{"formula": "Cs2BiF6", "sg": "Fm-3m", "case": "(111) surface, 16.1 Å film", "xc": "r2SCAN", "mean distance to the nearest neighbour [Å]": 2.367, "distance between the film's outermost nuclei [Å]": 13.10, "shortest distance between two atoms [Å]": 2.118}